{"compound": "GaAlNa2S4", "space_group": "I-42m, no. 121", "method": "r2SCANh", "calculated VBM–CBM gap [eV]": 4.26}
{"compound": "Sn7C", "space_group": "P-43m, no. 215", "system": "+4.5% shear strain between [001] and [110]", "method": "HSEsol", "calculated VBM–CBM gap [eV]": 0.00}
{"compound": "BaSr2Ga4O9", "space_group": "R32", "method": "revM06", "calculated VBM–CBM gap [eV]": 5.94}
{"compound": "Ni4PdLa", "space_group": "Cmmm, no. 65", "method": "PBEsol+DMFT", "calculated VBM–CBM gap [eV]": 0.00}
{"compound": "Cd4SSe2Te", "space_group": "I-42m, no. 121", "method": "DFT-r2SCAN", "calculated VBM–CBM gap [eV]": 1.09}
{"compound": "Al2SrP2", "space_group": "P63/mmc, no. 194", "method": "r2SCANh", "calculated VBM–CBM gap [eV]": 0.80}
{"compound": "4H-ZnS", "space_group": "P63mc, no. 186", "system": "+2% uniaxial strain along [11-20]", "method": "HSE12", "calculated VBM–CBM gap [eV]": 3.71, "observed": "unstrained ZnS (4H, P63mc): band gap 3.85 eV"}
{"compound": "δ-SnAu", "space_group": "P63/mmc, no. 194", "system": "-1% uniaxial strain along [0001]", "method": "DFT-HSE06", "calculated VBM–CBM gap [eV]": 0.00, "observed": "unstrained SnAu (B8_1, P63/mmc): band gap 0 eV (a metal, no gap)"}
{"compound": "Ge2Y2S5", "space_group": "P-3m1, no. 164", "system": "on the lattice of Ge2Bi2S5", "method": "LDA (VWN)", "calculated VBM–CBM gap [eV]": 0.91}
{"compound": "Co2Y2SiGe", "space_group": "Imma, no. 74", "method": "DFT-HSE06", "calculated VBM–CBM gap [eV]": 0.00}
{"compound": "InAl3As3Bi", "space_group": "P3m1, no. 156", "method": "DFT-HSE06", "calculated VBM–CBM gap [eV]": 0.42}
{"compound": "Pt2TaSe2S3Te", "space_group": "Cm, no. 8", "method": "HISS", "calculated VBM–CBM gap [eV]": 0.00}
{"compound": "Pt4Ti4Si3Ge", "space_group": "P-43m, no. 215", "method": "DD-r2SCANH", "calculated VBM–CBM gap [eV]": 1.37}
{"compound": "Cs2RbTeH", "space_group": "P4/mmm, no. 123", "method": "DD-r2SCANH", "calculated VBM–CBM gap [eV]": 3.54}
{"compound": "WTiSTe3", "space_group": "Cm, no. 8", "method": "rev-vdW-DF2", "calculated VBM–CBM gap [eV]": 0.00}
{"compound": "wurtsalt ZnZrN2", "space_group": "P3m1", "method": "DFT-r2SCAN", "calculated VBM–CBM gap [eV]": 2.48}
{"compound": "RuWNbC", "space_group": "P-6m2, no. 187", "method": "DFT-HSE06", "calculated VBM–CBM gap [eV]": 0.00}
{"compound": "Au4PdY", "space_group": "F-43m, no. 216", "method": "DFT-HSE06", "calculated VBM–CBM gap [eV]": 0.00}
{"compound": "ZnSc2Sb", "space_group": "Amm2, no. 38", "method": "LDA (VWN)", "calculated VBM–CBM gap [eV]": 0.00}
{"compound": "Al2Ga2Sr2TeS7", "space_group": "Cm, no. 8", "system": "+2.4% uniaxial strain along [100], other dimensions held", "method": "PBEsol+D3(BJ)", "calculated VBM–CBM gap [eV]": 2.73}
{"compound": "RuNb2TiN4", "space_group": "P-3m1, no. 164", "system": "on the lattice of TiMo2RuN4", "method": "DFT-HSE06", "calculated VBM–CBM gap [eV]": 0.00}
{"compound": "RbCsCd2As2", "space_group": "P-3m1", "system": "on the lattice of RbCsZn2As2", "method": "DFT-r2SCAN", "calculated VBM–CBM gap [eV]": 0.38}
{"compound": "Pb3Au6Nb2Ta", "space_group": "Cmmm, no. 65", "system": "on the lattice of TaNb2Au6Ga3", "method": "DFT-PBEsol", "calculated VBM–CBM gap [eV]": 0.00}
{"compound": "Ca3LaSrBa", "space_group": "I4/mmm, no. 139", "method": "DFT-HSE06", "calculated VBM–CBM gap [eV]": 0.00}